First-principles data

crystal & symmetry & method & result \\
\hline
NbTa5 & Cmmm & r2SCAN meta-GGA & states at the Fermi level per eV per atom of its element (Ta 5d) 1.07; states at the Fermi level per eV per atom of its element (Nb 4d) 1.09 \\
ordered TiSe1.5S0.5 & Pm & r²SCAN+rVV10 & states at the Fermi level per eV per atom of its element (Ti 3d) 0.25; states at the Fermi level per eV per atom of its element (Se 4p) 0.062; states at the Fermi level per eV per atom of its element (S 3p) 0.047 \\
In2La4S & C2/m & r2SCAN meta-GGA & states at the Fermi level per eV per atom of its element (La 5d) 0.94; states at the Fermi level per eV per atom of its element (La 4f) 0.091; states at the Fermi level per eV per atom of its element (In 5s) 0.013; states at the Fermi level per eV per atom of its element (In 5p) 0.56; states at the Fermi level per eV per atom of its element (S 3p) 0.043 \\
CrSr2N3 & Cmcm & r2SCAN meta-GGA & states at the Fermi level per eV per atom of its element (Sr 4d) 0.17; states at the Fermi level per eV per atom of its element (Cr 3d) 1.04; states at the Fermi level per eV per atom of its element (N 2p) 0.17 \\
GaAuPd2 & P4/mmm & r2SCAN meta-GGA & states at the Fermi level per eV per atom of its element (Pd 4d) 0.076; states at the Fermi level per eV per atom of its element (Au 5d) 0.026; states at the Fermi level per eV per atom of its element (Ga 4s) 0.095; states at the Fermi level per eV per atom of its element (Ga 4p) 0.15 \\
Sn4TiMg & I4/mcm & r2SCAN meta-GGA & states at the Fermi level per eV per atom of its element (Ti 3d) 1.36; states at the Fermi level per eV per atom of its element (Sn 5s) 0.044; states at the Fermi level per eV per atom of its element (Sn 5p) 0.48 \\
AgSe2 & Pa-3 & r2SCAN meta-GGA & states at the Fermi level per eV per atom of its element (Ag 4d) 0.26; states at the Fermi level per eV per atom of its element (Se 4p) 0.58 \\
Fe2PSe3 & Pm & r2SCAN meta-GGA & states at the Fermi level per eV per atom of its element (Fe 3d) 0.13; states at the Fermi level per eV per atom of its element (P 3p) 0.041; states at the Fermi level per eV per atom of its element (Se 4p) 0.059 \\
GaMoHf & Imma & r2SCAN meta-GGA & states at the Fermi level per eV per atom of its element (Hf 5d) 0.88; states at the Fermi level per eV per atom of its element (Mo 4d) 0.68; states at the Fermi level per eV per atom of its element (Ga 4s) 0.014; states at the Fermi level per eV per atom of its element (Ga 4p) 0.12 \\
Ni12ZnSb3 & P4/mmm & r2SCAN meta-GGA & states at the Fermi level per eV per atom of its element (Ni 3d) 0.72; states at the Fermi level per eV per atom of its element (Zn 3d) 0.005; states at the Fermi level per eV per atom of its element (Sb 5s) 0.014; states at the Fermi level per eV per atom of its element (Sb 5p) 0.32 \\
Mn3SbP4O16 & Cm & r²SCAN+U & states at the Fermi level per eV per atom of its element (Mn 3d) 0.54; states at the Fermi level per eV per atom of its element (Sb 5s) 0.016; states at the Fermi level per eV per atom of its element (Sb 5p) 0.008; states at the Fermi level per eV per atom of its element (P 3p) 0.007; states at the Fermi level per eV per atom of its element (O 2p) 0.070 \\
ScRhGe & Ima2 & r2SCAN meta-GGA & states at the Fermi level per eV per atom of its element (Sc 3d) 0.50; states at the Fermi level per eV per atom of its element (Rh 4d) 0.47; states at the Fermi level per eV per atom of its element (Ge 4s) 0.022; states at the Fermi level per eV per atom of its element (Ge 4p) 0.26 \\
IrLa8As3Te4 & R-3m & r²SCAN+rVV10 & states at the Fermi level per eV per atom of its element (La 5d) 0.76; states at the Fermi level per eV per atom of its element (La 4f) 0.075; states at the Fermi level per eV per atom of its element (Ir 5d) 0.17; states at the Fermi level per eV per atom of its element (As 4s) 0.002; states at the Fermi level per eV per atom of its element (As 4p) 0.072; states at the Fermi level per eV per atom of its element (Te 5s) 0.003 \\
IrFe2Si & F-43m & r2SCAN meta-GGA & states at the Fermi level per eV per atom of its element (Fe 3d) 0.44; states at the Fermi level per eV per atom of its element (Ir 5d) 0.40; states at the Fermi level per eV per atom of its element (Si 3p) 0.15 \\
Pd2YBaAs2 & P-3m1 & r2SCAN meta-GGA & states at the Fermi level per eV per atom of its element (Ba 5d) 0.10; states at the Fermi level per eV per atom of its element (Y 4d) 0.22; states at the Fermi level per eV per atom of its element (Pd 4d) 0.20; states at the Fermi level per eV per atom of its element (As 4s) 0.011; states at the Fermi level per eV per atom of its element (As 4p) 0.27 \\
OsWV2 & Fm-3m & r2SCAN meta-GGA & states at the Fermi level per eV per atom of its element (V 3d) 0.34; states at the Fermi level per eV per atom of its element (W 5d) 0.51; states at the Fermi level per eV per atom of its element (Os 5d) 0.34 \\